First-principles data

Task: estimate the PBEsol result for La1 P1 Ru2 Si1 in Fmm2, no. 42.
Answer: density of states within about 0.4 eV of the Fermi energy 0.429 states/eV per atom

Q: What does r²SCAN give for iridium incorporated on the ruthenium sublattice (Ir_{Ru}) in Ni1 Ru1 W2 in P4/mmm, no. 123 (1-in-8 replacement)?
A: The density of states within about 0.4 eV of the Fermi energy is 0.544 states/eV per atom.

Task: estimate the LDA result for copper incorporated on the nickel sublattice (Cu_{Ni}) in As2 Hf1 Ni2 in P-3m1, no. 164 (1-in-12 replacement).
Answer: density of states within about 0.4 eV of the Fermi energy 0.593 states/eV per atom

Task: estimate the LDA result for a neutral In vacancy in Hf3Fe2In in P4/mmm (24-atom cell).
Answer: density of states within about 0.4 eV of the Fermi energy 0.827 states/eV per atom

Q: What does rVV10 give for TaPtTe5 in P21/m?
A: The density of states within about 0.4 eV of the Fermi energy is 0.311 states/eV per atom.

Task: estimate the HSE06 result for yttrium incorporated on the lanthanum sublattice (Y_{La}) in La1 Ni1 O4 Sr1 in Cmcm, no. 63 (1-in-4 replacement).
Answer: density of states within about 0.4 eV of the Fermi energy 0.001 states/eV per atom, total spin magnetic moment of the cell 4 μB and maximum site-projected spin moment 1.619 μB

Task: estimate the OFR2 result for a neutral indium-on-lanthanum antisite (In_{La}) (8-fold site) in In4 La3 Y1 in P4/mmm, no. 123 (calculated in a cell of 32 atoms).
Answer: density of states within about 0.4 eV of the Fermi energy 0.750 states/eV per atom

Q: What does vdW-DF2 give for Pt1 Sr1 Zn1 in P63/mmc, no. 194 (remark: doubtful)?
A: The density of states within about 0.4 eV of the Fermi energy is 0.346 states/eV per atom.

Q: What does r2SCAN+rVV10 give for CaLa2CoO6 in R-3 (remark: doubtful: the run may have ended in a false, metastable or unconverged electronic or spin state)?
A: The density of states within about 0.4 eV of the Fermi energy is 0.330 states/eV per atom, the spin polarization near EF is -98.14 % and the maximum site-projected spin moment is 0.797 μB.

Q: What does EV93 give for Hf3 N4 V1 in R-3m, no. 166?
A: The density of states within about 0.4 eV of the Fermi energy is 0.433 states/eV per atom.

Task: estimate the HISS result for Ca4 Mg3 in R-3, no. 148.
Answer: density of states within about 0.4 eV of the Fermi energy 0.688 states/eV per atom

Task: estimate the PBEsol result for tin incorporated on the platinum sublattice (Sn_{Pt}) in fluorite-type PtIn2 (1-in-8 replacement).
Answer: density of states within about 0.4 eV of the Fermi energy 0.371 states/eV per atom

Task: estimate the vdW-DF2 result for chlorine incorporated on the selenium sublattice (Cl_{Se}) (site 1 of 3) in Nb1 S3 Se3 Sn2 in P3m1, no. 156 (1-in-12 replacement) (remark: doubtful: the average over energy may be far from the value at the Fermi level itself, and can even change the other way).
Answer: density of states within about 0.4 eV of the Fermi energy 0.281 states/eV per atom

Task: estimate the rev-vdW-DF2 result for PtZn7 in Fm-3m.
Answer: density of states within about 0.4 eV of the Fermi energy 0.265 states/eV per atom

Task: estimate the PBEsol result for Ti3B2 in P4/mbm.
Answer: density of states within about 0.4 eV of the Fermi energy 0.945 states/eV per atom

Task: estimate the r²SCAN result for indium incorporated on the copper sublattice (In_{Cu}) in L12 PdCu3 (1-in-24 replacement).
Answer: density of states within about 0.4 eV of the Fermi energy 0.287 states/eV per atom

Q: What does r²SCAN give for Pb substituting for Al (next to 8 Al and 6 Mo) in Mo4Al3 in I4/mmm (1 in 15)?
A: The density of states within about 0.4 eV of the Fermi energy is 0.479 states/eV per atom.

Q: What does HSE06 give for molybdenum incorporated on the silicon sublattice (Mo_{Si}) in A15 Nb3Si (1-in-8 replacement)?
A: The density of states within about 0.4 eV of the Fermi energy is 0.741 states/eV per atom.

Task: estimate the AM05 result for Mo1 Si2 V5 in P-4m2, no. 115.
Answer: density of states within about 0.4 eV of the Fermi energy 1.081 states/eV per atom

Task: estimate the PBEsol result for Al3 Ca2 Pt1 in P63/mmc, no. 194.
Answer: density of states within about 0.4 eV of the Fermi energy 0.369 states/eV per atom

Q: What does PBEsol give for vanadium incorporated on the tungsten sublattice (site 1 of 5) in Mo1 Ta1 W5 in Fmm2, no. 42 (x_V = 10%)?
A: The density of states within about 0.4 eV of the Fermi energy is 0.487 states/eV per atom.

Q: What does HSE06 give for silver incorporated on the iridium sublattice (Ag_{Ir}) in Cu3Au-type TiIr3 (1-in-24 replacement)?
A: The density of states within about 0.4 eV of the Fermi energy is 0.487 states/eV per atom.

Q: What does PBEsol give for Ge1 Rh2 Ti1 in I4/mmm, no. 139?
A: The density of states within about 0.4 eV of the Fermi energy is 0.515 states/eV per atom, the polycrystalline shear modulus in the Voigt-Reuss-Hill approximation is 76.17 GPa, the Young's modulus (Voigt–Reuss–Hill average) is 205.5 GPa, the ν_VRH is 0.349, the isotropic aggregate VP is 5.799 km/s and the shear sound speed (polycrystalline) is 2.792 km/s.

Task: estimate the LDA result for Ge1 Sb1 Te3 in P21/m, no. 11.
Answer: density of states within about 0.4 eV of the Fermi energy 0.518 states/eV per atom

Q: What does BLYP give for yttrium dicarbide (YC2) in C2/m, no. 12?
A: The density of states within about 0.4 eV of the Fermi energy is 0.128 states/eV per atom.

Q: What does r²SCAN give for Ag2 Sb1 Sn1 in P21/m, no. 11?
A: The density of states within about 0.4 eV of the Fermi energy is 0.346 states/eV per atom.

Task: estimate the LDA (VWN) result for Sn substituting for In in TiIrRhIn in I-4m2 (1 in 8).
Answer: density of states within about 0.4 eV of the Fermi energy 0.426 states/eV per atom

Q: What does BEEF-vdW give for zinc incorporated on the copper sublattice (Zn_{Cu}) in Al8 Cu3 Ru1 in Pm-3m, no. 221 (1-in-6 replacement)?
A: The density of states within about 0.4 eV of the Fermi energy is 0.413 states/eV per atom.

Q: What does PBEsol give for Sc substituting for Y in CaCu5-type YFe5 in P6/mmm (1 in 6)?
A: The density of states within about 0.4 eV of the Fermi energy is 0.987 states/eV per atom, the spin polarization near EF is 0.93 %, the total spin magnetic moment of the cell is 53.21 μB and the maximum site-projected spin moment is 2.020 μB.

Task: estimate the r2SCAN+rVV10 result for C substituting for B (9-fold site) in Fe3B4 in Immm (1 in 20).
Answer: density of states within about 0.4 eV of the Fermi energy 0.443 states/eV per atom, spin polarization near EF -31.75 %, total spin magnetic moment of the cell 26.33 μB and maximum site-projected spin moment 2.129 μB

Task: estimate the PBEsol result for iridium incorporated on the cobalt sublattice (Ir_{Co}) (site 1 of 2) in Al4 Co2 Cu1 Ni1 in Pmm2, no. 25 (1-in-8 replacement).
Answer: density of states within about 0.4 eV of the Fermi energy 0.404 states/eV per atom

Task: estimate the HSE06 result for SrRh2P2 in I4/mmm.
Answer: density of states within about 0.4 eV of the Fermi energy 0.458 states/eV per atom